Computed values

Task: estimate the RPBE//rev-vdW-DF2 result for CH3O/Ru(10-15) precovered with p-cymene at a density of 0.6 nm⁻² (1.69 nm² cell, cymene: p-cymene) (remark: the same calculation in rev-vdW-DF2 missed its lab check on clean surfaces; the search may have missed a lower arrangement of the layer; the clean surface's cell may differ in width).
Answer: change in adsorption energy from the clean surface (positive if weaker) 0.06 eV